When a neutral H interstitial in InAlN2 (P3m1) (36-atom cell) is calculated with HSE (remark: doubtful), the total magnetic moment per cell is 0.500 μ_B and the largest on-site spin moment is 0.099 μ_B.

When a N dopant on an O site in scheelite-type NaReO₄ (dopant: N, 12.5%) is calculated with GGA-PBEsol, the total magnetic moment per cell is 1 μ_B and the largest on-site spin moment is 0.452 μ_B.

When a Bi dopant on a W site (next to 3 S and 3 Se) in trigonal ordered WS₀.₅Se₁.₅ (No. 156) (substituted fraction x = 1/8) is calculated with PBE+D3(BJ) (remark: doubtful: the moment doesn't fit the electron count, so bands are partly filled on this k-mesh), the total magnetic moment per cell is 0.506 μ_B and the largest on-site spin moment is 0.093 μ_B.

When an Au dopant on a Mg site in rutile MgF₂ (No. 136) (doped at 1 in 8, biaxially strained by +1.5% in the (001) plane) is calculated with AM05, the total magnetic moment per cell is 1 μ_B and the largest on-site spin moment is 0.612 μ_B.

We ran GGA-PBEsol on the neutral In vacancy in monoclinic InNbO₄ (No. 13) (24-atom supercell) and found that its total magnetic moment per cell is 3 μ_B and its largest on-site spin moment is 0.794 μ_B.

When a Cd dopant on an Al site (6-fold site) in monoclinic YAl₃N₄ (No. 12) (substituted fraction x = 1/12) is calculated with GGA-PBE (remark: doubtful), the total magnetic moment per cell is 0.112 μ_B and the largest on-site spin moment is 0.017 μ_B.

We ran r²SCAN on a Cd dopant on an Al site (site 5 of 6) in orthorhombic Al₆P₂AsSb₃ (No. 25) (substituted fraction x = 1/24) (remark: doubtful) and found that its total magnetic moment per cell is 0.295 μ_B and its largest on-site spin moment is 0.026 μ_B.

When the neutral N vacancy in layered hexagonal AlN (No. 194) (48-atom supercell) is calculated with GGA-PBE, the total magnetic moment per cell is 1 μ_B and the largest on-site spin moment is 0.029 μ_B.

We ran r²SCAN on a neutral Al-on-P antisite (next to 1 Al and 3 In) in trigonal InAl₂P₃ (No. 156) (24-atom supercell) (remark: doubtful) and found that its total magnetic moment per cell is 0.010 μ_B.

When an As dopant on a S site in cubic HfOS (No. 198) (substituted fraction x = 1/8) is calculated with GGA-PBEsol, the total magnetic moment per cell is 0.999 μ_B and the largest on-site spin moment is 0.280 μ_B.

We ran r²SCAN on a neutral In vacancy (site 1 of 3) in In3GaAl2P6 (P3m1) (36-atom cell) (remark: doubtful) and found that its total magnetic moment per cell is 0.209 μ_B and its largest on-site spin moment is 0.027 μ_B.

We ran r²SCAN on the neutral Si vacancy in orthorhombic MgSiN₂ (No. 33) (32-atom supercell) and found that its total magnetic moment per cell is 4 μ_B and its largest on-site spin moment is 0.558 μ_B.

We ran DFT-LDA on a N dopant on an O site (site 1 of 3) in orthorhombic Ta₂O₅ (No. 65) (dopant: N, 5%) and found that its total magnetic moment per cell is 1 μ_B and its largest on-site spin moment is 0.636 μ_B.

We ran GGA-PBE on the neutral Sn vacancy in full-Heusler TiFe₂Sn (32-atom supercell) (remark: doubtful: the moment doesn't fit the electron count, so bands are partly filled on this k-mesh) and found that its total magnetic moment per cell is 3.778 μ_B and its largest on-site spin moment is 0.698 μ_B.

When a Sb dopant on a Mn site in rhombohedral MnS (No. 166) (substituted fraction x = 1/14) is calculated with GGA-PBEsol, the total magnetic moment per cell is 4.014 μ_B and the largest on-site spin moment is 3.941 μ_B.

We ran DFT-LDA on Pb substituting for Al in Ga3AlN4 (Pm) (1 in 4) and found that its total magnetic moment per cell is 0.926 μ_B and its largest on-site spin moment is 0.183 μ_B.

We ran GGA-PBE on the neutral Cu vacancy (next to 2 O) in tetragonal Cu₈O₃S (No. 111) (24-atom supercell) (remark: doubtful) and found that its total magnetic moment per cell is 0.003 μ_B and its largest on-site spin moment is 0.000 μ_B.

We ran GGA-PBEsol on Co substituting for Si (next to 1 Ge and 3 Si) in GeSi3 (Cmcm) (1 in 24) (remark: doubtful) and found that its total magnetic moment per cell is 0.328 μ_B and its largest on-site spin moment is 0.168 μ_B.

When the neutral P vacancy in rhombohedral B₂NP (No. 160) (28-atom supercell) is calculated with r²SCAN, the total magnetic moment per cell is 0.999 μ_B.

We ran DFT-LDA on a Cd dopant on an Al site in a sheet of AlS (substituted fraction x = 1/18) (remark: doubtful) and found that its total magnetic moment per cell is 1 μ_B.

We ran GGA-PBEsol on a Bi dopant on a Si site in cubic Ni₂SiO₄ (No. 227) (substituted fraction x = 1/4) (remark: doubtful: the moment doesn't fit the electron count, so bands are partly filled on this k-mesh) and found that its total magnetic moment per cell is 15.52 μ_B and its largest on-site spin moment is 1.517 μ_B.

We ran GGA-PBEsol on a Ni dopant on a Cu site in cubic Cu₂O (No. 224) (substituted fraction x = 1/16) and found that its total magnetic moment per cell is 0.994 μ_B and its largest on-site spin moment is 0.422 μ_B.

When the neutral Hg vacancy (site 1 of 3) in trigonal CdHg₃Zn₂Te₆ (No. 156) (36-atom supercell) is calculated with GGA-PBEsol (remark: doubtful), the total magnetic moment per cell is 0.431 μ_B and the largest on-site spin moment is 0.043 μ_B.

We ran r²SCAN on a F dopant on an O site (site 6 of 6) in monoclinic La₃YO₆ (No. 6) (dopant: F, 8.33%) (remark: doubtful: the moment doesn't fit the electron count, so bands are partly filled on this k-mesh) and found that its total magnetic moment per cell is 0.528 μ_B and its largest on-site spin moment is 0.046 μ_B.

When Pb substituting for In in wurtzite InP (P63mc) (1 in 18) is calculated with GGA-PBEsol (remark: doubtful), the total magnetic moment per cell is 0.010 μ_B and the largest on-site spin moment is 0.002 μ_B.

When the neutral F interstitial in orthorhombic SiO₂ (No. 20) (36-atom supercell) is calculated with DFT-LDA, the total magnetic moment per cell is 1 μ_B and the largest on-site spin moment is 0.305 μ_B.

We ran GGA-PBE on a neutral F interstitial in Li2MgMn3O8 (R-3m) (28-atom cell) and found that its total magnetic moment per cell is 17 μ_B and its largest on-site spin moment is 2.400 μ_B.

When the neutral Mn vacancy in rhombohedral MnSe (No. 166) (28-atom supercell) is calculated with GGA-PBE (remark: doubtful: the moment doesn't fit the electron count, so bands are partly filled on this k-mesh), the total magnetic moment per cell is 3.843 μ_B and the largest on-site spin moment is 4.035 μ_B.

We ran r²SCAN on the neutral In vacancy in a sheet of ordered In₀.₅Ga₀.₅S (36-atom supercell) and found that its total magnetic moment per cell is 1 μ_B and its largest on-site spin moment is 0.225 μ_B.

When a W dopant on a Mo site in cubic Mo₄GaS₈ (No. 216) (substituted fraction x = 1/8) is calculated with GGA-PBE, the total magnetic moment per cell is 1.736 μ_B and the largest on-site spin moment is 0.166 μ_B.

We ran GGA-PBEsol on a Cu dopant on a Zn site in BCT-ZnO (dopant: Cu, 25%) (remark: doubtful: the run may have ended in a false, metastable or unconverged electronic or spin state) and found that its total magnetic moment per cell is 0.250 μ_B and its largest on-site spin moment is 0.144 μ_B.

When a F dopant on an O site (site 1 of 6) in orthorhombic ordered Hf₀.₂₅Zr₀.₇₅O₂ (No. 25) (dopant: F, 12.5%) is calculated with DFT-LDA (remark: doubtful: the moment doesn't fit the electron count, so bands are partly filled on this k-mesh), the total magnetic moment per cell is 0.585 μ_B and the largest on-site spin moment is 0.145 μ_B.